Calculated properties

When Y₂NbIr₄Si₃ in #115 is calculated with optB88-vdW, the near-Fermi-level density of states (DOS, window half-width ≈ 0.4 eV) is 0.563 states/eV per atom.
When TiW₂Mn in #129 is calculated with HSE, the near-Fermi-level density of states (DOS, window half-width ≈ 0.4 eV) is 0.435 states/eV per atom.
We ran HSE on Ba₄Ag₃Cu in #25 and found that its near-Fermi-level density of states (DOS, window half-width ≈ 0.4 eV) is 0.628 states/eV per atom.
When SrMgAlSn₂ in #119 is calculated with r²SCAN+SOC, the near-Fermi-level density of states (DOS, window half-width ≈ 0.4 eV) is 0.340 states/eV per atom.
We ran HSE on the neutral Se_Te defect (next to 1 Ga and 5 In) in In₂GaTe₂Se in #107 (30 atoms per supercell) and found that its near-Fermi-level density of states (DOS, window half-width ≈ 0.4 eV) is 0.381 states/eV per atom.
We ran HSE on Bi substituting for Sb in Ni2Sn2Sb in P-1 (1 in 6) and found that its near-Fermi-level density of states (DOS, window half-width ≈ 0.4 eV) is 0.335 states/eV per atom.
When the Cd_Si defect in fluorite-type CoSi₂ in #225 (25% Cd-doped) is calculated with r²SCAN, the near-Fermi-level density of states (DOS, window half-width ≈ 0.4 eV) is 0.567 states/eV per atom.
We ran GGA-PBEsol on the neutral Oᵢ defect in Cs₂PbPdCl₆ in #225 (40 atoms per supercell) and found that its near-Fermi-level density of states (DOS, window half-width ≈ 0.4 eV) is 0.325 states/eV per atom.
We ran r²SCAN+D3(BJ) on the Mg_Mo defect (15-fold site) in Mo₅Si₃ in #15 (1 out of 20) and found that its near-Fermi-level density of states (DOS, window half-width ≈ 0.4 eV) is 0.570 states/eV per atom.
When the Sc_Cu defect in Sr₂CuO₃ in #71 (1 out of 5) is calculated with r²SCAN (remark: doubtful: the average over energy may be far from the value at the Fermi level itself, and can even change the other way), the near-Fermi-level density of states (DOS, window half-width ≈ 0.4 eV) is 0.185 states/eV per atom.
When the Ni_Pt defect (next to 3 Mg and 6 Sn) in MgPtSn in #189 (1 out of 9) is calculated with LDA, the near-Fermi-level density of states (DOS, window half-width ≈ 0.4 eV) is 0.352 states/eV per atom.
We ran GGA-PBEsol on N substituting for S (next to 4 Sc and 2 Sn) in Sc2SnS4 in P4/mmm (6.25% N) and found that its near-Fermi-level density of states (DOS, window half-width ≈ 0.4 eV) is 0.290 states/eV per atom.
When the neutral Ni_Pt defect in V₆PtNi in #200 (32 atoms per supercell) is calculated with vdW-DF2, the near-Fermi-level density of states (DOS, window half-width ≈ 0.4 eV) is 1.338 states/eV per atom.
When Sc₄PtCu₂Al in #166 is calculated with HSEsol, the near-Fermi-level density of states (DOS, window half-width ≈ 0.4 eV) is 0.503 states/eV per atom.
We ran GGA-PBEsol on the neutral V_Si defect (next to 4 Ni and 6 Si) in TiNiSi₄ in #12 (36 atoms per supercell) and found that its near-Fermi-level density of states (DOS, window half-width ≈ 0.4 eV) is 0.353 states/eV per atom.
When the Si_Ge defect in Ca₃PdGa₃Ge₂ in #157 (1 out of 6) is calculated with GGA-PBEsol, the near-Fermi-level density of states (DOS, window half-width ≈ 0.4 eV) is 0.351 states/eV per atom.
We ran GGA-PBEsol on a neutral B interstitial in LiNiH3 in Pm-3m (40-atom cell) and found that its near-Fermi-level density of states (DOS, window half-width ≈ 0.4 eV) is 0.142 states/eV per atom.
When the neutral V_Al defect in Ca₅Ag₂Al in #69 (32 atoms per supercell) is calculated with r²SCAN+SOC, the near-Fermi-level density of states (DOS, window half-width ≈ 0.4 eV) is 0.671 states/eV per atom.
When the neutral V_Ta defect (next to 8 Ta) in Ta₁₀Nb₃ in #2 (26 atoms per supercell) is calculated with optB88-vdW, the near-Fermi-level density of states (DOS, window half-width ≈ 0.4 eV) is 1.264 states/eV per atom.
When the Ru_In defect (site 1 of 2) in InSb-IV in #63 (1 out of 12) is calculated with SG4, the near-Fermi-level density of states (DOS, window half-width ≈ 0.4 eV) is 0.470 states/eV per atom.
We ran r²SCAN on RuCo₂Ni₃Al₆ in #107 and found that its near-Fermi-level density of states (DOS, window half-width ≈ 0.4 eV) is 0.276 states/eV per atom, its spin polarisation near the Fermi level is 10.40 % and its maximum spin magnetic moment on a single atom is 1.115 μ_B.
When the C_N defect (next to 6 Hf) in Hf₂ZrTiN₄ in #156 (1 out of 16) is calculated with HSE, the near-Fermi-level density of states (DOS, window half-width ≈ 0.4 eV) is 0.215 states/eV per atom.
When Nb₆FeRu in #200 is calculated with OFR2, the near-Fermi-level density of states (DOS, window half-width ≈ 0.4 eV) is 0.818 states/eV per atom.
We ran v2-sregTM on C substituting for N in HfZrN2 in P-6m2 (5.56% C) and found that its near-Fermi-level density of states (DOS, window half-width ≈ 0.4 eV) is 0.256 states/eV per atom.
When the Ru_V defect in A15 V₃Si (1 out of 24) is calculated with r²SCAN+rVV10, the near-Fermi-level density of states (DOS, window half-width ≈ 0.4 eV) is 1.059 states/eV per atom.
When Bi substituting for Sb (3-fold site) in BaSb3 in C2/m (1 in 24) is calculated with r²SCAN, the near-Fermi-level density of states (DOS, window half-width ≈ 0.4 eV) is 0.164 states/eV per atom.
We ran rVV10 on the Ru_Ga defect in L21 Co₂MnGa (1 out of 8) and found that its near-Fermi-level density of states (DOS, window half-width ≈ 0.4 eV) is 0.690 states/eV per atom, its spin polarisation near the Fermi level is 50.39 %, its net spin magnetisation per cell is 37.01 μ_B and its maximum spin magnetic moment on a single atom is 2.779 μ_B.
When the Sb_Nb defect in Nb₄O₅ in #137 (1 out of 16) is calculated with r²SCAN+rVV10 (remark: doubtful: a missing or small moment may come from starting with too little spin, or none), the near-Fermi-level density of states (DOS, window half-width ≈ 0.4 eV) is 0.309 states/eV per atom.
When Hf₂Ti₃Ge₄ in #14 is calculated with GGA-PBEsol, the near-Fermi-level density of states (DOS, window half-width ≈ 0.4 eV) is 0.601 states/eV per atom.
When the neutral Pd_Au defect in Ba₂PdAu₆Si in #166 (30 atoms per supercell) is calculated with r²SCAN, the near-Fermi-level density of states (DOS, window half-width ≈ 0.4 eV) is 0.350 states/eV per atom.
We ran r²SCAN+D3(BJ)-ATM on NbMo₃Se₇Te in #1 and found that its near-Fermi-level density of states (DOS, window half-width ≈ 0.4 eV) is 0.354 states/eV per atom.
When the Nb_Ta defect (next to 3 S and 3 Se) in Hf₂Ta₂SSe₇ in #156 (1 out of 6) is calculated with HSE06+D3(BJ), the near-Fermi-level density of states (DOS, window half-width ≈ 0.4 eV) is 0.299 states/eV per atom.